First-principles data

Formula  Symmetry  Case  Theory  Remark  Result
monoclinic zirconia  #14  $\mathrm{B_{Zr}}$  DFT (r2SCAN)  this charge state isn't settled  Bader charge of the B atom (defect charge +2) 2.42 e; Bader charge of the B atom (defect charge -1) 2.42 e
bond-breaking step that turns adsorbed CHOH into adsorbed COH plus hydrogen adatom on Co/Si-terminated CoSi$_{2}$(110)  -  -  harmonic transition-state theory on rev-vdW-DF2  this method missed its lab check on barriers  log10 of the forward rate constant in s⁻¹ (200 °C) 3.4; log10 of the forward rate constant in s⁻¹ (300 °C) 5.1; log10 of the forward rate constant in s⁻¹ (400 °C) 6.3; log10 of the backward rate constant in s⁻¹ (300 °C, per site at unit coverages) 7.7